Within HSE06, the F–O complex (F_O–O_N) in sinoite (disilicon dinitride oxide) (charge +1, spin 1/2, about C1 symmetry, nucleus: Si with 2 N at 1.71 Å and 1 O at 1.86 Å, with the most spin) (remark: this charge is never the stable one; the isotropic part lacks core polarization) is found to have a principal ²⁹Si hyperfine value (smallest in size) of -1322 MHz, a principal ²⁹Si hyperfine value (middle in size) of -1327 MHz and a principal ²⁹Si hyperfine value (largest in size) of -1499 MHz.
Pca2₁ HfO2 with 12.5% Y on cation sites, compensated by vacancies on 3.12% of O sites (Hf28Y4O62 SQS (one configuration), (001) film strained biaxially by -2%, collective polarization reversal, anions crossing the cation planes, Pbcm-mediated) was studied in r²SCAN+rVV10 (remark: not checked against measurements), where its switching barrier equals 195.3 meV per formula unit, its energy of the reversed state relative to the start, with the dopants left in place equals 23.1 meV per formula unit and its spontaneous polarization (half the charge switched along c) equals 71.3 μC/cm².
A C atom (bonded to O and Mo; one of 5 alike) of intact adsorbed Mo(CO)6 on clean (100) surface of MgO (surface coverage 0.71 nm⁻²) was studied in r²SCAN on r²SCAN+rVV10 geometries (remark: a bond of the surface opens; less sure, as electrons probably drifted into a level that the hole pulls down), where its Bader charge of C (with the core hole, counting its charge) equals 0.21 e and its adsorbate's gain of Bader electrons with the core hole (which overstates the charge transfer) equals 0.15.
Within HSE06, Pb on Ga's site in GaAl7N8 (Cm) (an ordered alloy, with the pure elements as reservoirs) (remark: not checked against measurements) is found to have a formation energy with Fermi level in mid gap of 4.64 eV, a most stable charge with Fermi level in mid gap of 1 e, a formation energy with Fermi level at valence band top (charge +1) of 2.03 eV, a formation energy with Fermi level at valence band top (charge 0) of 5.51 eV and a formation energy with Fermi level at valence band top (charge -1) of 9.16 eV.
Vacancy-mediated migration of Fe in tantalum disilicide (TaSi2) (P6222, no. 180) (replacing tantalum, with a tantalum-site vacancy as its partner) was studied in optB86b-vdW on r²SCAN geometries (remark: the same calculation in r2SCAN missed its lab check; an upper bound; a lower path may be missing), where its activation energy of diffusion at a fixed vacancy concentration equals 5.00 eV.
Within r²SCAN+rVV10 on rev-vdW-DF2 geometries, an ordered monolayer of the thiol C12H26S (R-SH → RS* + ½ H2, R = dodecyl) on unmodified rhenium (0001) (remark: not checked against measurements; a small difference, which magnifies errors) is found to have a reaction energy per added molecule (on going from 3.81 to 4.36 per nm², negative if favourable) of -2.6 eV and a reaction energy per added molecule (on going from 4.36 to 5.08 per nm², negative if favourable) of -1.4 eV.
The vacancy–H complex (V_P–H_i) in zinc-blende indium phosphide (F-43m, no. 216) (charge 0, C2v symmetry, local vibrational mode: the 2nd highest of 3, a bend or wag of H across its bonds to In and In) was studied in r2SCAN (remark: the cell may be too small; may depend on the cell's size and k-points), where its isotope shift of the harmonic wavenumber (D in place of the defect's H) equals -192.9 cm-1 and its harmonic H/D wavenumber ratio (D in place of the defect's H) equals 1.406.
Within rev-vdW-DF2//r²SCAN+rVV10, the reaction AsH3(g) + Cl* → AsH2* + HCl(g) (exchange with a surface group; the molecule's H atom bonds to the surface group's Cl atom, and the rest of the molecule stays on the surface) at a surface Ga atom on otherwise clean GaP(001)-2×4 with mixed dimers (next to one H-capped P atom, supercell area 2.36 nm²) (remark: not checked against measurements; includes a rearrangement of the surface; that state lies past the path's highest saddle) is found to have an adsorption energy before reaction (negative if bound) of -0.73 eV.
Al(C2H5)2I adsorbed on the Al-terminated θ-CuAl2(001) surface was studied in rev-vdW-DF2 (remark: this method missed its lab check on binding energies), where its harmonic free energy of adsorption at 10 Pa (200 °C) equals -0.23 eV, its harmonic free energy of adsorption at 10 Pa (300 °C) equals 0.04 eV and its harmonic free energy of adsorption at 10 Pa (400 °C) equals 0.31 eV.
Within LAK on r²SCAN geometries, Si (Fd-3m) with Mg on 3.12% of the Si sites (1.5×10²¹ cm⁻³) (periodic array of neutral dopants, at the undoped r2SCAN lattice, no spin-orbit coupling) (remark: not checked against measurements; its carriers are neither clearly free nor bound; the valence band edge is ill-defined) is found to have a shift on doping of the lowest level into which the valence band edge splits (minority spin) of -0.600 eV, a spectral weight of the lowest level into which the valence band edge splits (minority spin) of 35 %, a shift on doping of the second-lowest level into which the valence band edge splits (minority spin) of 0.586 eV and a spectral weight of the second-lowest level into which the valence band edge splits (minority spin) of 62 %.
An O atom (neighbours Ga at 1.99 Å (which has 6 O), In at 2.22 Å (4 O), In at 2.23 Å (6 O), In at 2.36 Å (4 O); 2.64 Å from the defect) at interstitial H (charge -1; as H on metal; nearest metals In at 1.8 Å, In at 2.0 Å, Ga at 2.4 Å, Ga at 3.3 Å and Ga at 3.6 Å) in indium gallium oxide (amorphous, 2 In per 1 Ga) was studied in LAK ΔSCF on r²SCAN geometries (remark: not checked against measurements; a learned potential made the glass; usually not the lowest form at this charge; without the cell's charged background, about 0.2 eV higher per unit of positive charge), where its core-level O 1s binding-energy shift (relative to its element's mean in the defect-free film) equals -0.75 eV.
Within HSE06 on r²SCAN+rVV10 geometries, m-phase Hf0.5Zr0.5O2 (P21/c) containing lanthanum at 9.38% and phosphorus at 9.38% of all cations (σ = 0, single SQS configuration, Hf13Zr13La3P3O64) (remark: not checked against measurements) is found to have a calculated band gap (counting any defect levels) of 5.2 eV.
Within rev-vdW-DF2, the band of the bend of OH bonded to two Al and Ru (the 3rd highest in wavenumber of 3 such; 2 modes per cell) at the reacting site after the step O-H* + Ru(EtCp)2 → O-Ru(EtCp)* + EtCpH on hydroxyl-covered (0001) face of alpha-Al2O3 with 15.3 bridged OH groups/nm² (1.4 nm² surface cell) (remark: not checked against measurements; the product may have lower forms) is found to have an infrared intensity (per cell, field normal to the surface) of 38 km/mol.
Within r2SCAN, a Ga atom (bonded to 4 O; 3.97 Å from the defect) at interstitial H (charge +1; as a hydroxyl; nearest metals Ga at 2.4 Å, Zn at 2.7 Å, Ga at 2.8 Å, Zn at 2.8 Å and Ga at 3.4 Å) in amorphous Ga-Zn oxide (Ga:Zn = 1:1) (remark: such values missed their lab check; a learned potential made the glass) is found to have a quadrupole coupling C_Q of ⁷¹Ga of -9.0 MHz and a field-gradient asymmetry η of 0.74.
an O vacancy with 2 N in place of 2 O beside it near the interface of monoclinic HfO2(001) on amorphous SiO2 (m-HfO2 side of interface 1, defect-interface separation 0.2 Å) was studied in HSE06 (remark: one site in one model; a metastable level; involves a charge at which two N have bonded as N2 or its anion; the defect moves or rebonds away from this site; a nearby site is lower; a lower state of another sort isn't counted; includes a wider rearrangement of the stack; this method missed its lab check), where its transition level above valence band of monoclinic HfO2 (+5/+4) equals 2.49 eV.
Within PBEsol, copper atoms randomly occupying zirconium lattice sites in zirconium nitride (ZrN) (Fm-3m, no. 225) (c = 12.0/100 per lattice site, or 24% relative to Zr sites only) (remark: the lattice partly rebuilt itself on relaxing; not fully relaxed) is found to have a density of states at the Fermi level of 0.17 states/(eV atom).
Within PBEsol, ruthenium atoms randomly occupying aluminum lattice sites in scandium trialuminide (Al3Sc) (Pm-3m, no. 221) (c = 2.9/100 per lattice site, or 4% relative to Al sites only) is found to have a root-mean-square displacement of the atoms from their lattice sites of 0.06 Å and a largest principal strain against the perfect crystal at equal volume (in any cell, uncertain by up to 2 points) of 0.2 %.
Within PBEsol on r²SCAN+rVV10 geometries, a shorted capacitor of wurtzite ZnO (0001) between V-ended VN(111) electrodes (8 cation planes thick, rock-salt VN strained to fit the film, single domain) (remark: the same calculation in HSE06 missed its lab check; an electrode reconstructed; an interface reacted; carriers spilled into the film in r2SCAN+rVV10, so barriers and fields reflect a pinned band edge, not the interface) is found to have an electron barrier (interface that the polarization points away from) of -1.10 eV, an electron barrier (interface that the polarization points toward) of -0.15 eV, a hole barrier (interface that the polarization points away from) of 1.81 eV and a hole barrier (interface that the polarization points toward) of 0.86 eV.
Within LDA, monoclinic (P21/c) ZrO2 with V on 3.12% of the cation sites and N on 1.56% of the anion sites (stress-free, one quasi-random Zr31VO63N cell) (remark: not checked against measurements) is found to have an energy relative to the polar Pca21 phase of -40.2 meV per formula unit.
Within ωB97X-D3(BJ), the gas-phase ligand exchange Pt(CH3)2(cod) + SiH(CH3)3 → PtH(CH3)(cod) + Si(CH3)4 (cod: 1,5-cyclooctadiene) is found to have a Pt-H distance (new bond in the first product) of 1.59 Å, a Pt-H Mayer bond order (new bond in the first product) of 0.92, a Hirshfeld charge on the Pt in the first product of 0.27 e, a Si-C distance (new bond in the second product) of 1.88 Å, a Si-C Mayer bond order (new bond in the second product) of 1.12 and a Hirshfeld charge on the Si in the second product of 0.39 e.
Within DD-PBE0, interstitial O in amorphous Ga-Zn oxide (Ga:Zn = 2:1) (at a site where it rests at charge 0 as a peroxide ion, with O bonded to Ga at 1.96 Å, Zn at 2.02 Å, and O bonded to Zn at 1.98 Å, Ga at 1.98 Å) (remark: a learned potential made the glass; not checked against measurements, and a related check on crystals missed; a single hole may be bound too weakly; one site in one model; includes a lasting rearrangement of the glass) is found to have an effective correlation energy U of -1.16 eV.
the product complex for the gas-phase ligand-exchange reaction Ta(CH3O)5 + AlCl3 → Ta(CH3O)4Cl + Al(CH3O)Cl2 (S = 0) was studied in ωB97X-D3(BJ), where its Al-O distance (bond that the reaction forms) equals 1.79 Å and its Al-O Mayer bond order (bond that the reaction forms) equals 0.75.
Within LAK on r²SCAN geometries, In:CdSe in the wurtzite (P6₃mc) phase at [In] = 1.1×10²¹ cm⁻³ (6.25% of the Cd sites) (periodically repeated neutral impurity, at the pure host's r2SCAN+rVV10 lattice constants, SOC not included) (remark: not checked against measurements) is found to have a Fermi level above the conduction band edge (undoped host with as many electrons in jellium) of 1.422 eV.
Within HSE06 (relaxed in HSE06), oxygen vacancy in 3:1:2 amorphous In-Al-Zn oxide (In:Al:Zn cation ratio) (average over sites, Fermi energy at the conduction band bottom, with respect to ½O2) (remark: a learned potential made the glass; not checked against measurements) is found to have a formation energy (charge +2) of 3.05 eV.
isolated Ni_ad on Ru(0001) (biaxial tension, ε = 3%) was studied in transition-state theory on r²SCAN+rVV10 (remark: not checked against measurements), where its rate per path of hopping in the easiest direction (25 °C) equals 2.5e+06 s⁻¹, its rate per path of hopping in the easiest direction (100 °C) equals 4.5e+07 s⁻¹, its rate per path of hopping in the easiest direction (250 °C) equals 1.2e+09 s⁻¹ and its rate per path of hopping in the easiest direction (400 °C) equals 7.2e+09 s⁻¹.
A Ga atom (with a share of the trapped electrons; neighbours O at 1.90, 1.99, 2.02 and 2.04 Å; nearest metal In at 2.85 Å; 1.82 Å from the defect) at an O vacancy (charge 0; the missing O was bonded to 1 In and 2 Ga; nearest metals In at 1.4 Å, Ga at 1.8 Å, Ga at 2.3 Å, In at 3.5 Å and In at 3.5 Å) in amorphous In-Ga-Zn oxide (In:Ga:Zn = 3:1:1) was studied in LAK ΔSCF on r²SCAN geometries (remark: not checked against measurements; a learned potential made the glass; it may ionize in a larger cell), where its core-level Ga 2p binding-energy shift (relative to its element's mean in the defect-free film) equals -0.56 eV.
Within ωB97X-D3(BJ), the gas-phase protolysis AlH(CH3)2 + (CH3)3CNH2 → AlH((CH3)3CNH)(CH3) + CH4 is found to have an activation entropy at 298 K and 1 bar (from separated reactants, singlet path) of -183.9 J/(mol K) and a zero-point contribution to the activation enthalpy (from separated reactants, singlet path) of -3.1 kJ/mol.
P on Se's site in zinc-blende ZnSe (F-43m) (net spin 1 μB at charge 0 and 0 μB at charge -1) was studied in HISS (remark: such values missed their lab check), where its vertical emission energy if radiative (electron capture at charge 0) equals 1.69 eV and its vertical photoionization energy (hole release from charge 0) equals 1.17 eV.
Within PBE0-D3(BJ)/SMD//B3LYP-D4 with no outer waters, the reaction [Si(C2O4)2(OH)2]²⁻ + C2H2O4 ⇌ [Si(C2O4)3]²⁻ + 2 H2O in aqueous solution (ligand, in any protonation state: oxalate) (remark: not checked against measurements, and ωB97M-V/SMD's mean absolute error on binding constants is 9.3 log units) is found to have a log10 of the equilibrium constant at 25 °C of 10.4.
Within RPBE//r²SCAN+rVV10, the reaction Zr(CH3COO)* + 3 F* → Zr vacancy + ZrF3(CH3COO)(g) at a top Zr atom (originally bonded to 6 F; already out on the surface, 6.4 Å from its lattice site) on fluorinated m-ZrO2(-111), F areal density 18.0 × 10¹⁴ cm⁻² (rebuilt surface structure, A_cell = 1.33 nm²) (remark: not checked against measurements; the surface has many rebuilt forms, and lower ones may exist; the surface is metastable, as it has a lower form) is found to have a desorption energy of the etch product of 0.60 eV.
An O atom (neighbours Ga at 1.87 Å (which has 5 O), Ga at 1.91 Å (5 O), In at 2.25 Å (6 O)) in amorphous In-Ga oxide (In:Ga = 1:1) (defect-free, quenched sample 6, 1 eV broadening, energy scale calibrated to ZnO's measured peak) was studied in r²SCAN with a full core hole (remark: such values missed their lab check; a learned potential made the glass), where its onset of the O K-edge absorption (where the cross-section reaches 0.25 Mb) equals 531.95 eV, its centroid of the O K-edge absorption (over 528 to 548 eV) equals 538.89 eV, its peak energy of the O K-edge absorption (1st of 4 peaks) equals 534.4 eV, its peak energy of the O K-edge absorption (2nd of 4 peaks) equals 538.1 eV, its peak energy of the O K-edge absorption (3rd of 4 peaks) equals 539.9 eV and its peak energy of the O K-edge absorption (4th of 4 peaks) equals 545.1 eV.
The etch step (*O)4Si + HCl(g) → (*O)3SiCl + *OH (HCl breaking the Si-O back bond) on bare (0001) surface of α-quartz SiO2, capped by siloxane (Si–O–Si) bridges (cell area 1.44 nm²) was studied in HSE06-D3(BJ)//r²SCAN+rVV10 (remark: one edge is a state of the slab's back), where its calculated gap of the thin slab with its surface states (before the step) equals 7.71 eV, its highest occupied level of the slab (before the step, relative to vacuum) equals -9.71 eV, its lowest unoccupied level of the slab (before the step, relative to vacuum) equals -2.00 eV and its calculated gap of the thin slab with its surface states (with the products adsorbed) equals 7.38 eV.